DFT results

Q: What does r²SCAN+rVV10 give for Rb2CuVS4 (Fddd)?
A: The relative mass loss Δm/m_0 for the first S removal step is 7.3 %.

Task: estimate the r²SCAN+rVV10 result for K2BaTiS4 (I-42m).
Answer: relative mass loss Δm/m_0 for the first S removal step 3.3 %

Q: What does DFT (r2SCAN) give for Al3MgGeS5 (P-3m1)?
A: The relative mass loss Δm/m_0 for the first S removal step is 9.5 %.

Task: estimate the r²SCAN+rVV10 result for Cs2CuPaS4 (Fddd).
Answer: relative mass loss Δm/m_0 for the first S removal step 1.9 %

Task: estimate the r²SCAN+rVV10 result for Lu2BaS4 (Cmcm).
Answer: relative mass loss Δm/m_0 for the first S removal step 5.2 %

Q: What does DFT (r2SCAN) give for TiK2S3 (Amm2)?
A: The relative mass loss Δm/m_0 for the first S removal step is 14.4 %.

Task: estimate the r²SCAN+rVV10 result for HfRb2S3 (P63/mcm).
Answer: relative mass loss Δm/m_0 for the first S removal step 3.6 %

Q: What does r²SCAN+rVV10 give for AuCdRbS2 (Pcca)?
A: The relative mass loss Δm/m_0 for the first S removal step is 2.3 %.

Q: What does r²SCAN+rVV10 give for SnHfSeS2 (Pnma)?
A: The relative mass loss Δm/m_0 for the first S removal step is 7.3 %.

Q: What does r²SCAN+rVV10 give for NaInS2 (P2)?
A: The relative mass loss Δm/m_0 for the first S removal step is 19.1 %.

Q: What does DFT (r2SCAN) give for In3GaS4 (P-6m2)?
A: The relative mass loss Δm/m_0 for the first S removal step is 17.7 %.

Q: What does r²SCAN+rVV10 give for SiPS2 (P2/m)?
A: The relative mass loss Δm/m_0 for the first S removal step is 26.0 %.

Q: What does DFT (r2SCAN) give for MgZrS2 (P63/mmc)?
A: The relative mass loss Δm/m_0 for the first S removal step is 17.8 %.